First-principles data

At the r2SCAN level, Au2AgCu in P4/mmm, no. 123 shows a Bader volume averaged over Cu sites of 10.9 Å³, a Bader volume averaged over Ag sites of 15.9 Å³ and a Bader volume averaged over Au sites of 18.5 Å³.

According to r2SCAN, PtMgLiGe in F-43m, no. 216 has a Bader volume averaged over Li sites of 3.3 Å³, a Bader volume averaged over Mg sites of 5.7 Å³, a Bader volume averaged over Pt sites of 29.7 Å³ and a Bader volume averaged over Ge sites of 20.8 Å³.

At the r2SCAN level, Zn6Pt5La3 in Pmmn, no. 59 shows a Bader volume averaged over La sites of 20.6 Å³, a Bader volume averaged over Pt sites of 24.1 Å³ and a Bader volume averaged over Zn sites of 14.1 Å³.

At the r2SCAN level, V2Rh5Ga in Pbam shows a Bader volume averaged over V sites of 9.3 Å³, a Bader volume averaged over Rh sites of 15.7 Å³ and a Bader volume averaged over Ga sites of 11.3 Å³.

According to r2SCAN+U, AgNiSO4F in P-1, no. 2 has a Bader volume averaged over Ag sites of 18.2 Å³, a Bader volume averaged over Ni sites of 8.8 Å³, a Bader volume averaged over S sites of 3.5 Å³, a Bader volume averaged over O sites of 13.0 Å³ and a Bader volume averaged over F sites of 11.8 Å³.

According to r2SCAN, FePS in P2_1/c, no. 14 has a Bader volume averaged over Fe sites of 9.2 Å³, a Bader volume averaged over P sites of 14.4 Å³ and a Bader volume averaged over S sites of 15.3 Å³.

According to r2SCAN+rVV10, TiCs2Po3 in Cmcm, no. 63 has a Bader volume averaged over Cs sites of 41.8 Å³, a Bader volume averaged over Ti sites of 13.0 Å³ and a Bader volume averaged over Po sites of 56.3 Å³.

At the r2SCAN+rVV10 level, C6H5N5 in P-1, no. 2 shows a Bader volume averaged over C sites of 8.7 Å³, a Bader volume averaged over H sites of 5.5 Å³ and a Bader volume averaged over N sites of 14.3 Å³.

According to r2SCAN+U, CrCs3F7 in Pbam, no. 55 has a Bader volume averaged over Cs sites of 34.5 Å³, a Bader volume averaged over Cr sites of 6.3 Å³ and a Bader volume averaged over F sites of 15.5 Å³.

According to r2SCAN, Al4FeSr in Pmma, no. 51 has a Bader volume averaged over Sr sites of 19.6 Å³, a Bader volume averaged over Fe sites of 31.5 Å³ and a Bader volume averaged over Al sites of 16.3 Å³.

According to r2SCAN+rVV10, C8H5KO4 in Pca2_1, no. 29 has a Bader volume averaged over K sites of 20.1 Å³, a Bader volume averaged over H sites of 5.4 Å³, a Bader volume averaged over C sites of 9.3 Å³ and a Bader volume averaged over O sites of 17.8 Å³.

According to r2SCAN, Al3CuHf2 in R-3m, no. 166 has a Bader volume averaged over Hf sites of 16.8 Å³, a Bader volume averaged over Cu sites of 19.8 Å³ and a Bader volume averaged over Al sites of 15.0 Å³.

According to r2SCAN+U+rVV10, NH4MnPO4·H2O in Pnma, no. 62 has a Bader volume averaged over N sites of 16.6 Å³, a Bader volume averaged over H sites of 2.3 Å³, a Bader volume averaged over Mn sites of 10.1 Å³, a Bader volume averaged over P sites of 2.8 Å³ and a Bader volume averaged over O sites of 15.6 Å³.

According to r2SCAN+rVV10, Y4Cu3Bi8 in P-4m2 has a Bader volume averaged over Y sites of 17.2 Å³, a Bader volume averaged over Cu sites of 16.4 Å³ and a Bader volume averaged over Bi sites of 33.2 Å³.

At the r2SCAN level, YFe4Al in F-43m shows a Bader volume averaged over Y sites of 14.1 Å³, a Bader volume averaged over Fe sites of 15.1 Å³ and a Bader volume averaged over Al sites of 15.4 Å³.

According to r2SCAN, Na3LiRu2O6 in C2/m has a Bader volume averaged over Na sites of 7.5 Å³, a Bader volume averaged over Li sites of 3.0 Å³, a Bader volume averaged over Ru sites of 11.1 Å³ and a Bader volume averaged over O sites of 13.2 Å³.